[r2SCAN+rVV10] antiperovskite Co3InN: magnetic moment = 0.65 μB per atom
[r2SCAN+U] TaV3O6 (R3): magnetic moment = 0.20 μB per atom